DFT results

Compound  Symmetry  System  Functional  Remark  Result
free-standing (100) slab of polar orthorhombic (Pca21) ZrO$_2$ with 6 cation layers  -  26 Å² surface cell with 1 × (3 O removed, 2 N substituted in) on each side, polar along [001]  r2SCAN+rVV10  not checked against measurements  specific surface energy (mean of both faces, relative to the crystal and free NH3 and H2O at 0 K) 5.51 J m-2; excess energy over the bulk monoclinic (P21/c) polymorph and free NH$_3$ and H$_2$O molecules at 0 K 1510.2 meV per cation; bulk energy of the parent phase with respect to monoclinic P21/c bulk 34.8 meV per cation; energy of the substituted film plus released H$_2$O minus that of the bare film plus consumed NH$_3$, per 3 O replaced by 2 N 6.016 eV; absolute vacuum-level difference between the two surfaces 0.04 eV; ionisation potential shift relative to the clean slab (measured from the bulk valence band maximum, averaged over the two faces) -0.23 eV
a free-standing (001) film of 6 cation layers cut from monoclinic (P21/c) HfO2  -  with 1 × (3 O replaced by 2 N) on each face per 26 Å² cell  HSE06 on r2SCAN+rVV10 geometries  not checked against measurements  specific surface energy (mean of both faces, relative to the crystal and free NH3 and H2O at 0 K) 4.64 J m-2; excess energy over the bulk monoclinic (P21/c) polymorph and free NH$_3$ and H$_2$O molecules at 0 K 1273.8 meV per cation; energy of the substituted film plus released H$_2$O minus that of the bare film plus consumed NH$_3$, per 3 O replaced by 2 N 4.990 eV; absolute vacuum-level difference between the two surfaces 0.00 eV; ionisation potential shift relative to the clean slab (measured from the bulk valence band maximum, averaged over the two faces) 0.31 eV
9-cation-layer free-standing (110) slab of NaCl-type AlN (Fm-3m)  -  without adsorbed species  PBEsol on r2SCAN+rVV10 geometries  not checked against measurements  specific surface energy (mean of both faces) 3.43 J m-2; total energy with respect to the bulk wurtzite structure (space group P63mc) 753.4 meV per cation; energy of the crystal that it was cut from relative to the bulk wurtzite (P63mc) phase 207.2 meV per cation; absolute vacuum-level difference between the two surfaces 0.01 eV
a free-standing (110) film of 6 cation layers cut from tetragonal (P42/nmc) Hf0.5Zr0.5O2  -  indexed on a 3.6 × 3.6 × 5.2 Å cell, Hf and Zr in alternate planes, 2×1 cell, bare, held to its symmetry  r2SCAN+rVV10  not checked against measurements; keeps its phase only while its symmetry is held  specific surface energy (mean of both faces) 2.19 J m-2; relative energy with the bulk monoclinic (P21/c) phase set to zero 693.0 meV per cation; energy relative to the most stable structure found for this film 176 meV per cation; absolute vacuum-level difference between the two surfaces 0.00 eV
TiSi(101) surface  Pnma  outer planes as cut: Si/Si/TiSi/Ti at depths of 0.0/0.8/1.2/2.2 Å, axes: 6.5 × 3.6 × 5.0 Å  optB88-vdW//rev-vdW-DF2  not checked against measurements  specific surface energy (at mid-range chemical potentials) 2.09 J m-2
a free-standing (-201) film of 6 cation layers cut from β (C2/m) Ga2O3  -  indexed on a 12.2 × 3.0 × 5.8 Å cell, 2×1 cell, with 1 H2O taken up on each face per 45 Å² cell  one-shot HSE06 on r2SCAN+rVV10 orbitals and geometries  the same calculation in r2SCAN+rVV10 missed its lab check  specific surface energy (mean of both faces, relative to the crystal and free H2O at 0 K) 0.42 J m-2; reaction energy per H$_2$O taken up by the bare film (negative if exothermic) -1.463 eV
TiSi2  Fddd  (110) surface, outer planes as cut: Si2/Si2/Ti2/Si2 at depths of 0.0/0.7/1.4/2.1 Å, axes: 4.8 × 8.3 × 8.5 Å  r2SCAN+rVV10//rev-vdW-DF2  not checked against measurements  specific surface energy (at mid-range chemical potentials) 2.00 J m-2
Cu  Fm-3m  (3 3 -1) surface, unreconstructed, vicinal to (110)  RPBE on rescaled PBEsol geometries  not checked against measurements  specific surface energy 1.27 J m-2
Ni$_2$Al$_3$(10$\bar{1}$0) surface  P$\bar{3}$m1  outer planes as cut: AlNi/Al/AlNi/AlNi at depths of 0.0/1.2/2.3/3.5 Å, axes: 4.0 × 4.0 × 4.9 Å  RPBE//rev-vdW-DF2  not checked against measurements  specific surface energy 2.02 J m-2
6-cation-layer free-standing (100) slab of NaCl-type ZnO (Fm-3m)  -  without adsorbed species  r2SCAN on r2SCAN+rVV10 geometries  not checked against measurements  specific surface energy (mean of both faces) 0.82 J m-2; total energy with respect to the bulk wurtzite structure (space group P63mc) 359.1 meV per cation; energy of the crystal that it was cut from relative to the bulk wurtzite (P63mc) phase 203.3 meV per cation; absolute vacuum-level difference between the two surfaces 0.01 eV
12-cation-layer free-standing (110) slab of NaCl-type MgO (Fm-3m)  -  without adsorbed species  one-shot HSE06 on r2SCAN+rVV10 orbitals and geometries  not checked against measurements  specific surface energy (mean of both faces) 2.41 J m-2; energy relative to the bulk rock salt (Fm-3m) phase 310.8 meV per cation
CuAl(111) surface  C2/m  outer planes as cut: Al2/Cu2/Al2/Cu at depths of 0.0/0.4/0.7/1.5 Å, axes: 12.1 × 4.1 × 6.9 Å  RPBE//rev-vdW-DF2  not checked against measurements  specific surface energy (at mid-range chemical potentials) 1.21 J m-2
free-standing α-Al$_2$O$_3$ in the corundum structure (R$\bar{3}$c, (11$\bar{2}$0) slab, thickness = 6 cation layers)  -  reference cell for hkl: 4.8 × 4.8 × 13.0 Å, adsorbate loading per face: 2 HCl per 36 Å²  r2SCAN on r2SCAN+rVV10 geometries  not checked against measurements  specific surface energy (mean of both faces, relative to the crystal and free HCl at 0 K) 0.65 J m-2; energy relative to bulk corundum (α phase, R$\bar{3}$c) and isolated HCl at 0 K 120.3 meV per cation; reaction energy per HCl taken up by the bare film (negative if exothermic) -1.819 eV
freestanding (110) film of cubic-phase CeO$_2$ (fluorite, space group Fm-3m) with a thickness of 8 cation layers  -  after adsorption of 4 HF per 42 Å² on each of the two surfaces  PBEsol on r2SCAN+rVV10 geometries  not checked against measurements  specific surface energy (mean of both faces, relative to the crystal and free HF at 0 K) -0.92 J m-2; energy relative to the bulk cubic (fluorite, Fm-3m) phase and free HF at 0 K -297.2 meV per cation; reaction energy per HF taken up by the bare film (negative if exothermic) -1.344 eV
unsupported (001) slab of rutile GeO$_2$ (space group P42/mnm) containing 9 cation layers  -  without adsorbed species  PBEsol on r2SCAN+rVV10 geometries  not checked against measurements  specific surface energy (mean of both faces) 2.17 J m-2; energy relative to bulk rutile (P42/mnm) 585.0 meV per cation; absolute vacuum-level difference between the two surfaces 0.00 eV
NiAl(211) surface  Pm$\bar{3}$m  -  rev-vdW-DF2  not checked against measurements  specific surface energy 2.10 J m-2
MoSi2  -  (3 2 -1) surface, C11b structure, unreconstructed, vicinal to (110), second lowest-energy edge termination in PBEsol at midway chemical potentials, whose least coordinated atom is Si with 5 neighbours, with 1 more Si atom per period than the crystal and its terraces would have  r2SCAN+rVV10 on rescaled PBEsol geometries  not checked against measurements  specific surface energy (chemical potentials midway between the pure elements' limits) 2.82 J m-2
CoSi2  Fm-3m  (331) surface, outer planes as cut: Si/Si/Co/Si at depths of 0.0/0.6/0.9/1.2 Å  RPBE//rev-vdW-DF2  not checked against measurements  specific surface energy (at mid-range chemical potentials) 1.67 J m-2
Ni$_2$Si(011) surface  Pnma  outer planes as cut: Ni2/Si2/Si2/Ni2 at depths of 0.0/0.2/1.1/1.2 Å, axes: 5.0 × 3.7 × 7.0 Å  RPBE//rev-vdW-DF2  not checked against measurements  specific surface energy (at mid-range chemical potentials) 1.81 J m-2
unsupported (100) slab of rutile SnO$_2$ (space group P42/mnm) containing 6 cation layers  -  biaxially strained by +2%, no adsorbates  LDA on r2SCAN+rVV10 geometries  not checked against measurements  specific surface energy (mean of both faces, relative to the equally strained crystal) 1.54 J m-2; energy relative to the bulk rutile (P42/mnm) phase without strain 540.4 meV per cation; energy of the equally strained crystal that it was cut from relative to the bulk rutile (P42/mnm) phase without strain 32.2 meV per cation; absolute vacuum-level difference between the two surfaces 0.00 eV